We ran PBEsol on a thin (11-20)-oriented layer of Mg-Ir-Zn compound MgIr2Zn6 (film thickness ca. 7 Å, Miller–Bravais indices {10-10} in the hexagonal parent, Cd substitution at the outermost Zn positions) and found that its average nearest-neighbor distance ⟨dNN⟩ is 2.626 Å, its out-of-plane distance between the outermost atoms is 6.846 Å and its nearest-neighbour distance from a substitution site to the rest of the slab is 2.752 Å. When a neutral Y antisite on the Rh site (Y_Rh) (site 2 of 3) in Y-Rh-Bi compound Y4Rh3Bi8 [P-4m2] (30 atoms/cell) is calculated with r²SCAN+SOC, the average DOS within approximately ±0.4 eV of the Fermi level is 0.583 states/eV per atom. When a neutral native Be interstitial (Be_i) in RbBe4As3 (rubidium beryllium arsenide) [P4/mmm] (64 atoms/cell) is calculated with LDA, the computed max. energy gap near EF is 0.492 eV and the computed energy gap between occupied and unoccupied states is 0.000 eV. When ordered Si0.5Sn0.5(100) [C2] (hydrogen-terminated film, 3.8 Å thick) is calculated with r2SCAN, the electron affinity (EA) is 2.6 eV.